First-principles data

With LAK on r²SCAN geometries, we obtain for a Ga atom (neighbours O at 1.86, 1.86, 1.89 and 2.19 Å; H at 1.74 Å; nearest metal Zn at 3.03 Å; 1.74 Å from the defect) at an O vacancy holding one H (charge 0; as H on metal; the missing O was bonded to 2 In and 1 Zn; nearest metals In at 2.0 Å, In at 2.0 Å, Zn at 2.2 Å, Ga at 2.9 Å and Ga at 3.0 Å) in non-crystalline InGaZnO4 (remark: a learned potential made the glass; it may ionize in a larger cell; this form is never the stable one in HSE06) a s-orbital spin population in the atom's PAW sphere of 0.004 electrons, a p-electron spin moment of the atom within its PAW sphere of 0.010 electrons and a d-projected spin population within the atomic PAW sphere of 0.004 electrons.